Within rev-vdW-DF2, the band of the bend of OH bonded to Si (mixed with the rock of CH3 bonded to N; the higher in wavenumber of 2 such; one mode per cell) at the reacting site after the step Hf-O-H* + SiH(NMe2)3 → Hf-O-SiH(NMe2)2* + HNMe2 (earlier: HfCl4 binds at O-H and loses Cl as HCl, then H2O replaces the grafted group's Cl with OH, releasing HCl (three times)) on hydroxylated (101) face of α-cristobalite SiO₂ with 4.9 OH nm⁻² present as single silanols (1.6 nm² cell) (remark: not checked against measurements; the product may have lower forms) is found to have an infrared intensity (per cell, field normal to the surface) of 18 km/mol.